Simulation summary

Hg₆Zn₃Cd₃Se₄Te₈ (C2)
functional: PET-MAD-S 1.6 (machine-learned potential)
G_VRH: 15.43 GPa
E_VRH: 41.42 GPa
ω_max(Γ) of the simulation cell: 189.7 cm⁻¹
formation energy referenced to the Pmm2 phases of Hg₃Zn₃Se₂Te₄ and Hg₃Cd₃Se₂Te₄: -1.711 meV per atom
Poisson's ratio (Voigt–Reuss–Hill average): 0.342
longitudinal sound velocity v_l (polycrystalline): 3.080 km s⁻¹

Cd₃HgSeTe₃ (Cm)
functional: Stillinger-Weber (force field)
G_VRH: 19.93 GPa
E_VRH: 52.06 GPa
Poisson's ratio (Voigt–Reuss–Hill average): 0.306
longitudinal sound velocity v_l (polycrystalline): 3.334 km s⁻¹
S-wave velocity of the polycrystalline material: 1.763 km s⁻¹
Debye temperature Θ_D from the average sound velocity: 184.1 K